1. gaseous Sc(SMe)3, name: tris(methanethiolato)scandium: ωB97X-D3(BJ) Hirshfeld charge on the Sc atom 0.48 e, least positive Hirshfeld charge on one methanethiolato ligand -0.21 e, most positive Hirshfeld charge on one methanethiolato ligand -0.12 e
2. gaseous ScCl2(NEt2)⁺, doublet, cation of: dichloro(diethylamido)scandium: ωB97X-D3(BJ) Hirshfeld charge on the Sc atom 0.66 e, Hirshfeld charge on each Cl atom -0.17 e, Hirshfeld charge on the diethylamido ligand 0.69 e, Hirshfeld spin population on the Sc atom 0.03, Hirshfeld spin population on each Cl atom 0.01, Hirshfeld spin population on the diethylamido ligand 0.94
3. gaseous ScCl2(NMe2)⁻, doublet, anion of: dichloro(dimethylamido)scandium: ωB97X-D3(BJ) Hirshfeld charge on the Sc atom 0.22 e, Hirshfeld charge on each Cl atom -0.41 e, Hirshfeld charge on the dimethylamido ligand -0.40 e, Hirshfeld spin population on the Sc atom 0.93, Hirshfeld spin population on each Cl atom 0.02, Hirshfeld spin population on the dimethylamido ligand 0.03